DFT results

r²SCAN gives schiavinatoite (NbBO4) a Fröhlich electron–LO-phonon coupling constant α for the conduction band of 3.54, a Fröhlich hole–LO-phonon coupling constant α of 2.08, a binding energy of the large hole polaron of 209.7 meV, a hole large-polaron effective mass of 2.983 m₀, a high-frequency dielectric constant ε∞ used in the polaron model of 5.46 and a static relative permittivity εs entering the polaron model of 16.8. r2SCAN+rVV10 predicts that Ca3TeO6 (P21/c) has a Fröhlich electron–LO-phonon coupling constant α for the conduction band of 2.51, a Fröhlich polaron binding energy for electrons of 161.0 meV, a Fröhlich polaron mass for electrons of 0.973 m₀, a static relative permittivity εs entering the polaron model of 13.2 and an average energy of the polar LO modes of 62 meV.